{"compound": "Ba5Sb2Te5F6", "space_group": "Cm, no. 8", "system": "scheme: MBD-FI, parts: layers", "method": "HSE06+TS", "HSE06+TS exfoliation energy [meV/Å^2]": 27.1}